Simulation summary

- Zn and Hf co-doped wurtzite AlN (8.33% and 8.33% of cation sites, respectively), (0001) film, -1% biaxial strain, one Al40Zn4Hf4N48 SQS: HSE06 on r²SCAN+rVV10 geometries (remark: this method missed its lab check) calculated bandgap energy (counting any defect levels) 3.7 eV
- TiOsGe (Ima2), r2SCAN structure, axes c < a < b: r²SCAN + SOC + Boltzmann transport with a constant relaxation time (remark: the same calculation in r2SCAN missed its lab check on Hall coefficients for a constant mean free path; the mean Hall coefficient's sign depends on the scattering that is assumed; so anisotropic that a polycrystal's value can lie far from the mean) ordinary R_H at 295 K (H ∥ a, low-field limit, negative if electron-like) -10.1 ×10⁻¹⁰ m³/C, normal Hall coefficient at 295 K (low field along b, negative for n-type conduction) 3.83 ×10⁻¹⁰ m³/C, ordinary weak-field Hall coefficient at 295 K with the field along the c axis (negative for electron-like carriers) -5.15 ×10⁻¹⁰ m³/C, direction-averaged initial slope dρ_H/dB of the ordinary Hall resistivity at 295 K (negative if electron-like) -3.81 ×10⁻¹⁰ m³/C
- tetragonal lanthanum platinum borocarbide (I4/mmm), r²SCAN geometry: r²SCAN + SOC ρλ along the a axis at constant λ 14.1 ×10⁻¹⁶ Ω m², product of bulk resistivity and electron mean free path for current along c, with constant mean free path 16.8 ×10⁻¹⁶ Ω m², ρλ (constant λ, from direction-averaged σ) 14.9 ×10⁻¹⁶ Ω m²
- hydroxylated m-HfO2(-111) surface (OH coverage: 2.3 nm⁻² terminal, 2.3 nm⁻² bridging), band of the bend of OH bonded to two Hf (mixed with the W-O stretch of O bonded to W; the highest in wavenumber of 4 such; one mode per cell) at the reacting site after the step O-H* + WF6 → O-WF5* + HF, cell covering 1.3 square nanometres: PBEsol (remark: such values missed their lab check in r2SCAN+rVV10; the product may have lower forms) band position (harmonic approximation) 1079 cm⁻¹
- gas-phase unimolecular decomposition of the WO2(OH)2 cation to WO(OH)2 + O⁺: ωB97M-V//ωB97X-D3(BJ) (remark: not checked against measurements) D(0 K) 9.94 eV
- Y-doped wurtzite AlN with Y on 8.33% of cation sites, (0001) monodomain film, in-plane biaxial strain 0%, a single quasi-random Al44Y4N48 configuration: PBEsol (remark: not checked against measurements) elastic tensor component C11 334 GPa, elastic tensor component C12 138 GPa, elastic tensor component C13 115 GPa, elastic tensor component C33 301 GPa, elastic tensor component C44 100 GPa
- a-InGaZnO4, O atom (bonded to 1 In, 2 Ga and 1 Zn; 2.75 Å from the defect) at interstitial H (charge -1; as H on metal; nearest metals Ga at 1.6 Å, Ga at 2.6 Å, In at 2.7 Å, Zn at 2.9 Å and Ga at 3.0 Å): r2SCAN (remark: not checked against measurements; a learned potential made the glass; usually not the lowest form at this charge; without the cell's charged background, about 0.2 eV higher per unit of positive charge; with the core hole its sign may differ) initial-state contribution to the O 1s binding energy shift from the average over O atoms in the defect-free film 0.37 eV, O 1s BE shift (initial state only, same atom, defective minus pristine) -0.11 eV
- reaction B2* → 2 B* on Ni-terminated δ-Ni2Si(100) (axes b < a < c): rev-vdW-DF2 (remark: the saddle has no imaginary mode on a rigid slab; the surface itself rearranges) breaking B–B bond length in the transition state 2.18 Å, net Bader charge of the adsorbate at the transition state -0.70 e, ZPE(TS) − ZPE(reactant state) -0.06 eV